DFT results

Crystal & System & Functional & Remark & Segregation energy from its most stable site in bulk Rh (negative if bound) (most stable site) [eV] \\
\hline
O at the Σ7 (321) symmetric tilt boundary with a [$\bar{1}$11] tilt axis in fcc rhodium & segregant areal density 1.23 nm^-2 & r2SCAN & this method missed its lab check & -1.00 \\